DFT results

Mo3Ni (#221) by r2SCAN => ΔEf 0.15 eV atom⁻¹
ordered AlP0.5As0.5 (#8) by LAK (remark: doubtful: it includes the strain energy of another functional's geometry) => ΔEf -0.66 eV atom⁻¹
TaSbO5 (#107) by LDA (remark: doubtful: it includes the strain energy of another functional's geometry) => ΔEf -2.17 eV atom⁻¹
Hg3PSb (#25) by PBE => ΔEf 0.24 eV atom⁻¹
CaCdBiF (#129) by optB88-vdW => ΔEf -1.80 eV atom⁻¹
La4N2Se3 (#58) by MACE-MPA-0+D3(BJ) (machine-learned potential) (remark: doubtful: it relaxed to a cell whose proportions differ from the given one's by over 8%) => ΔEf -1.94 eV atom⁻¹
nevskite (bismuth monoselenide) (#164) by LDA (remark: doubtful: it includes the strain energy of another functional's geometry) => ΔEf -0.30 eV atom⁻¹; vs experiment: formation enthalpy -46.1 kJ/mol, or -0.2389 eV/atom (298.15 K)
Ba3C (#193) by AM05 => ΔEf 0.32 eV atom⁻¹
Ti3TaNb2C6 (#187) by PET-OMat-S (machine-learned potential) => ΔEf 0.00 eV atom⁻¹
WSeO6 (#225) by PBEsol => ΔEf -1.17 eV atom⁻¹
SrTi2ZrO6 (#155) by SevenNet-l3i5 (machine-learned potential) => ΔEf -2.92 eV atom⁻¹
Zn2In2O5 (#194) by PBE => ΔEf -1.44 eV atom⁻¹
InGe2SbTe5 (#156) by SCAN (remark: doubtful: it includes the strain energy of another functional's geometry) => ΔEf -0.13 eV atom⁻¹
SbVC2 (#186) by PBEsol => ΔEf 0.88 eV atom⁻¹
LuZrNO2 (Pmma) by rSCAN (remark: doubtful: it includes the strain energy of another functional's geometry) => ΔEf -2.63 eV atom⁻¹
Zn6SSe3Te2 (#156) by LDA => ΔEf -0.59 eV atom⁻¹
PtLiAu2 (P2/m) by MACE-MPA-0 (machine-learned potential) => ΔEf -0.28 eV atom⁻¹
GaAlO3 (R-3c) by PBE+D3(BJ) (remark: doubtful: it includes the strain energy of another functional's geometry) => ΔEf -2.41 eV atom⁻¹
ordered Sn0.5Si0.5O2 (#216) by PBE => ΔEf -1.98 eV atom⁻¹
CuScAsCl (#160) by LDA => ΔEf -0.77 eV atom⁻¹
Ga3As2P (#119) by PET-OMAD-S+D3(BJ) (machine-learned potential) => ΔEf -0.30 eV atom⁻¹
Ni3Cu (#166) by BLYP (remark: doubtful: it includes the strain energy of another functional's geometry) => ΔEf 0.02 eV atom⁻¹
W3VGeSi7 (Imm2) by PBEsol => ΔEf -0.41 eV atom⁻¹
GaSn2N (#194) by WC => ΔEf 0.18 eV atom⁻¹